Simulation summary

Compound; System; Theory; Remark; Quadrupole coupling C_Q of ¹⁷O [MHz]; Field-gradient asymmetry η
amorphous InGaZnO4 of low density (4.75 g/cm³); "O atom (neighbours Zn at 1.95 Å (which has 3 O), Zn at 2.09 Å (3 O), In at 2.15 Å (5 O), In at 2.18 Å (5 O); 2.77 Å from the defect) at an O vacancy holding one H (charge -1; as H on metal; the missing O was bonded to 1 In and 3 Zn; nearest metals Zn at 1.7 Å, In at 2.0 Å, Zn at 2.3 Å, Zn at 3.1 Å and Zn at 3.2 Å)"; HSE06 on r²SCAN geometries; "such values missed their lab check; a learned potential made the glass; it may ionize in a larger cell; metals trap two of the electrons, and in HSE06 such forms are almost never as stable as charge +1; the sign means little, as η is near 1"; 2.17; 0.97